Computed values

Calculations on KLa2MnO5 (space group Immm) (120° spiral magnetic order) with PBEsol yield a magnetic moment of 0.00 μB/atom.